Computed values

[DFT-r2SCAN] tetragonal ZrCu₄Si₂ (#136): formation energy = -0.39 eV atom⁻¹
[DFT-r2SCAN] tetragonal Mn₆Fe₇ (#139): formation energy = 0.13 eV atom⁻¹
[HSEsol] CuPt-ordered GaAlAs₂: formation energy = -0.53 eV atom⁻¹
[r2SCAN+U] Mg5O2(AsO4)2 (P-1): formation energy = -2.42 eV atom⁻¹